First-principles data

Calculations on Y5Ir2In4 (Pbam, no. 55) with r²SCAN yield a states at Fermi level with spin-orbit coupling of 0.54 per eV per atom.
Calculations on Zr10MnSb5 (I422, no. 97) with r²SCAN yield a states at Fermi level with spin-orbit coupling of 0.68 per eV per atom.
With r2SCAN+rVV10, we obtain for CuSbTe3 (P21/m, no. 11) a states at Fermi level with spin-orbit coupling of 0.35 per eV per atom.
Calculations on Au2PdGa (P4/mmm, no. 123) with r²SCAN yield a states at Fermi level with spin-orbit coupling of 0.52 per eV per atom.
With r²SCAN, we obtain for PdPt2Sb2 (R-3m, no. 166) a states at Fermi level with spin-orbit coupling of 0.36 per eV per atom.
Calculations on TiCoRhIr (Pmmm) with r²SCAN yield a states at Fermi level with spin-orbit coupling of 0.66 per eV per atom and a cohesive energy with spin-orbit coupling of 5.80 eV/atom.
Calculations on Ca2NpIr3 (R-3m) with r²SCAN yield a states at Fermi level with spin-orbit coupling of 0.74 per eV per atom.
Calculations on Y2Ir4AlSn3 (P-4m2, no. 115) with r²SCAN yield a states at Fermi level with spin-orbit coupling of 0.57 per eV per atom.
Calculations on Ba2EuUO6 (P21/c, no. 14) with r²SCAN yield a states at Fermi level with spin-orbit coupling of 1.08 per eV per atom.
With r²SCAN, we obtain for Ir2ZrIn (I4/mmm) a states at Fermi level with spin-orbit coupling of 0.25 per eV per atom.
With r²SCAN, we obtain for Hf2TiPd4P4 (Pm, no. 6) a states at Fermi level with spin-orbit coupling of 0.10 per eV per atom.
Calculations on Co2RuIr2 (P-3m1) with r²SCAN yield a states at Fermi level with spin-orbit coupling of 0.81 per eV per atom and a cohesive energy with spin-orbit coupling of 5.60 eV/atom.